DFT results

Calculations on a Ti atom (in Cl3H2HfO3Ti; bonded to 2 O and 3 Cl) of the adsorbed product of the step Hf-O-H* + TiCl4 → Hf-O-TiCl3* + HCl (earlier: HfCl4 binds at O-H and loses Cl as HCl, then H2O replaces the grafted group's Cl with OH, releasing HCl (three times)) on α-cristobalite SiO2 (101) with silanol number αOH = 4.9 nm⁻² (single silanols) (surface coverage 0.61 nm⁻²) with PBEsol ΔSCF on r2SCAN+rVV10 geometries (remark: not checked against measurements; the product may have lower forms; less sure for a transition metal in a compound) yield a core-level Ti 2p3/2 binding-energy shift (relative to Ti bonded to 4 Cl in gaseous TiCl4) of -1.05 eV.

Calculations on an O atom (bonded to 2 In, 1 Ga and 1 Zn; 2.78 Å from the defect) at an O vacancy holding one H (charge +1; as H on metal; the missing O was bonded to 2 In, 1 Ga and 1 Zn; nearest metals In at 2.1 Å, Ga at 2.1 Å, In at 2.2 Å, Zn at 2.4 Å and Zn at 3.4 Å) in amorphous InGaZnO_x (In/Ga/Zn molar ratio 4/1/1) with HSE06 on r2SCAN geometries (remark: such values missed their lab check; a learned potential made the glass; the sign means little, as η is near 1) yield a quadrupole coupling C_Q of ¹⁷O of -2.56 MHz.

Calculations on an O vacancy near the interface of monoclinic HfO2(001) on amorphous SiO2 (3.5 Å into the amorphous SiO2 from interface 2, at a site bonded to 2 Si) with DFT-HSE06 (remark: one site in one model; shallow levels aren't counted; includes a wider rearrangement of the stack) yield a stable charge with the Fermi level at the VBM of monoclinic HfO2 of 2 e and a stable charge with the Fermi level at the CBM of monoclinic HfO2 of 0.00 e.

Calculations on an O atom (bonded to 3 Al at 1.75 to 1.87 Å; 3.0 Å from the defect's centre; 3.4 Å into the amorphous Al2O3 from the interface) at an O vacancy (charge +2; 5.4 Å into the amorphous Al2O3 from the interface) in a stack of amorphous Al2O3 layer on beta-Ga2O3(-201) with r2SCAN ΔSCF on HSE06 geometries (remark: atoms' shifts narrowly missed their lab check; one small model of the interface; the glass has partly ordered; includes a wider rearrangement of the stack; atoms move off their sites; includes this model's interface dipole) yield a core-level O 1s binding-energy shift (relative to the mean line inside the β-Ga2O3 without the defect) of 1.02 eV.

Calculations on the surface reaction H2O* → OH* + H* on the Al-terminated γ-TiAl(110) surface with harmonic transition-state theory on r2SCAN+rVV10//rev-vdW-DF2 (remark: the same calculation in rev-vdW-DF2 missed its lab check on barriers; the slab's lower magnetic state isn't used) yield a log10 of the forward rate constant in s⁻¹ (200 °C) of 9.2, a log10 of the forward rate constant in s⁻¹ (300 °C) of 9.6, a log10 of the forward rate constant in s⁻¹ (400 °C) of 9.9, a log10 of the backward rate constant in s⁻¹ (300 °C, per site at unit coverages) of -1.3 and a log10 of the reaction probability per collision from the gas (300 °C) of -0.2.

With HSE06-D3//r2SCAN+rVV10, we obtain for SO2 adsorbed on bare monoclinic ZrO2(-111) (coverage 0.75 per nm², intact) (remark: not checked against measurements) an adsorption energy (negative if bound) of -2.53 eV.

Calculations on a neutral Zn atom interacting with a neutral Kr atom in vacuum (lowest-energy state found, with respect to the isolated atoms) with scalar-relativistic r2SCAN (remark: not checked against measurements) yield an interaction energy (0.6 Å apart) of 976.4 eV, an interaction energy (0.7 Å apart) of 557.3 eV, an interaction energy (0.8 Å apart) of 317.3 eV, an interaction energy (0.9 Å apart) of 190.2 eV, an interaction energy (1 Å apart) of 119.6 eV and an interaction energy (1.1 Å apart) of 77.81 eV.

Calculations on an O atom (bonded to 1 In, 1 Ga and 1 Zn; to 2 In, 1 Ga and 1 Zn without the defect; 2.93 Å from the defect) at an O vacancy holding one H (charge -1; as H on metal; the missing O was bonded to 2 In and 2 Zn; nearest metals In at 1.5 Å, In at 2.1 Å, Zn at 2.5 Å, Zn at 2.6 Å and Ga at 3.9 Å) in amorphous InGaZnO4 of low density (5.24 g/cm³) with LAK on r2SCAN geometries (remark: such values missed their lab check; a learned potential made the glass; metals trap two of the electrons, and in HSE06 such forms are almost never as stable as charge +1) yield a quadrupole coupling C_Q of ¹⁷O of 3.28 MHz.

Calculations on an isolated pair of neutral S and Pd atoms (lowest electronic state found) with scalar-relativistic r2SCAN yield a highest occupied orbital energy (1.2 Å apart) of -5.27 eV, a highest occupied orbital energy (1.3 Å apart) of -5.43 eV, a highest occupied orbital energy (1.4 Å apart) of -5.52 eV, a highest occupied orbital energy (1.5 Å apart) of -5.57 eV, a highest occupied orbital energy (1.6 Å apart) of -5.59 eV and a highest occupied orbital energy (1.8 Å apart) of -5.58 eV.

With ωB97M-V//ωB97X-D3(BJ), we obtain for the gas-phase dissociation Mo(tBu)Cl5⁻ (rearranged) → MoCl5⁻ + tBu (remark: not checked against measurements; far from the other functionals; spin-contaminated; lacks the spin-orbit correction) a dissociation energy at 0 K of 0.28 eV.

With r2SCAN ΔSCF, we obtain for the F_O–C_Al pair in alpha-Al2O3 (charge +2, atom: O with 1 C at 1.31 Å and 1 Al at 2.03 Å, 1.3 Å from the defect) (remark: such values missed their lab check) a core-level O 1s binding-energy shift (relative to the perfect crystal) of 3.23 eV, an initial-state part of the O 1s shift (relative to the perfect crystal) of 3.33 eV and a final-state (screening) part of the O 1s shift (relative to the perfect crystal) of -0.10 eV.

Calculations on the Cr_i–C_Si pair in diamond cubic Si (Fd-3m) (charge 0, Cs symmetry, local vibrational mode: the 2nd highest of 2 found about its light atoms) with PBEsol at r2SCAN's lattice (remark: further local modes may be missing) yield a harmonic wavenumber (64-site cell, one k-point) of 621 cm-1.

Calculations on CCC(ads) → C2(ads) + C(ads) on Ru(10-11) with rev-vdW-DF2 (remark: not checked against measurements) yield a reaction energy (each species adsorbed separately) of -0.66 eV.

With DFT-r2SCAN, we obtain for w-ZnO:Be with Be at 8.33% of cation sites ((0001) film, +1% biaxial strain, one Zn44Be4O48 SQS) (remark: the same calculation in r2SCAN+rVV10 missed its lab check) an optical permittivity perpendicular to c of 4.16 and an optical permittivity along c of 4.20.

Calculations on polar orthorhombic (Pca21) HfO2 with Si on 6.25% of the cation sites ((111) film at 0% biaxial strain, one quasi-random Hf30Si2O64 cell) with r2SCAN+rVV10 (remark: not checked against measurements) yield a lattice constant a of 5.282 Å, a lattice constant b of 4.980 Å and a lattice constant c of 5.008 Å.

With scalar-relativistic r2SCAN, we obtain for an isolated pair of neutral B and Ni atoms (lowest electronic state found, the interaction energy over the bare nuclei's repulsion) (remark: not checked against measurements) a screening function (0.35 Å apart) of 0.137, a screening function (0.4 Å apart) of 0.112, a screening function (0.45 Å apart) of 0.0918, a screening function (0.5 Å apart) of 0.0748, a screening function (0.6 Å apart) of 0.0482 and a screening function (0.7 Å apart) of 0.0300.